Calculated properties

## Na2CdSiSe4 (I-42m)
LAK results
median of the optical transition energies: 6.228 eV

## CaLaBiZrO6 (No. 146), on the lattice of SrLaBiZrO6
DFT-PBEsol results
median of the optical transition energies: 6.711 eV

## CoCl3 (cobalt(III) chloride) (No. 162)
rev-vdW-DF2 results
median of the optical transition energies: 3.177 eV
structural energy difference relative to the C2/m form: 4.90 meV per atom

## Ag2BiSbS2Cl4 (Amm2)
rev-vdW-DF2 results
median of the optical transition energies: 4.285 eV

## AgInOS (No. 14)
DFT-PBEsol results
median of the optical transition energies: 4.273 eV

## Cd2Pb2Se3Te (No. 156)
DFT-PBEsol results
median of the optical transition energies: 3.775 eV
orientationally averaged effective hole mass (harmonic average): 0.343 mₑ

## CaSiF6 (calcium hexafluorosilicate) (No. 148), -2% uniaxial strain along [0001]
DFT-r2SCAN results
median of the optical transition energies: 18.28 eV
uniaxial stress σ (positive in tension): -0.764 GPa

## Lu2Te3 (R-3m)
rev-vdW-DF2 results
median of the optical transition energies: 3.592 eV

## SeO2 (P42/mbc), at 1.5 GPa
rev-vdW-DF2 results
median of the optical transition energies: 6.235 eV

## Mg2InSbO6 (R3)
DFT-PBEsol results
median of the optical transition energies: 8.567 eV

## InO (indium monoxide) (No. 92)
mTASK results
median of the optical transition energies: 7.103 eV

## chalcopyrite CuBSe2, -4.5% biaxial strain in the (001) plane, other dimensions held
DFT-r2SCAN results
median of the optical transition energies: 5.276 eV
strain energy E_s: 54.16 meV per atom
mean in-plane stress (negative in compression): -12.57 GPa